Calculated properties

rSCAN predicts that LaYN2 (space group P4/mmm) (remark: doubtful: it includes the strain energy of another functional's geometry) has a mixing energy relative to LaN and YN in the Fm-3m structure of 98.31 meV/atom.

DFT-LDA predicts that La3YN4 (space group Pm-3m, no. 221) (remark: doubtful: it includes the strain energy of another functional's geometry) has a mixing energy relative to LaN and YN in the Fm-3m structure of 72.87 meV/atom.